Compound, Symmetry, System, Theory, Remark, Result
ZrMo5N6, C2/m, +1.6% biaxial strain in the (001) plane, DFT-LDA, -, density of electronic states g(E) within roughly 0.4 eV on either side of the Fermi level 0.406 states/eV per atom
AlN3ScY, Imm2, -3% equibiaxial strain in (010), B3LYP, "doubtful: the step to a band edge, which was taken from another method's bands, may not hold here", computed bandgap energy 1.96 eV
AlMo, Cmmm, -, r2SCAN meta-GGA, -, a 3.279 angstrom; b-axis lattice constant 4.336 angstrom; unit cell dimension c 4.257 angstrom; crystal density 6.746 g/cc; mean nearest-neighbor separation 2.687 angstrom
Ge2Si, I-4m2, -1% equibiaxial strain in (001), Tersoff (force field), -, lowest Γ-point phonon frequency excluding acoustic modes (imaginary reported as negative) 138.0 cm-1
GeO6Si2, C222, -2% equibiaxial strain in (100), DFT-LDA, -, electron effective mass m* 0.71 m₀
BaS2Sn, P2_1/c, -, DFT (PBE), -, harmonic average of the effective mass of holes over crystal directions 0.415 m₀
LiMoO8P2, P2_1/c, "uniaxial [100] strain of -4.5%, laterally clamped", DFT (PBE), -, mean nearest-neighbor separation 1.582 angstrom; shortest O nearest-neighbour distance 1.478 angstrom; longest O bond length in the first coordination shell 1.585 angstrom
Al3In2N7Sc2, R3m, -2% equibiaxial strain in (0001), r2SCAN meta-GGA, -, electron effective mass m* 0.56 m₀